Calculated properties

AlH3(NMe3) adsorbed on bare Ru(0001), molecular adsorption, coverage 0.99 nm⁻² / r²SCAN+rVV10 / d_min(Al_ads-Ru_surf) 2.42 Å / d_min(H_ads-Ru_surf) 1.69 Å / maximum change in Al–H bond length upon adsorption 0.263 Å / maximum change in Al–N bond length upon adsorption -0.061 Å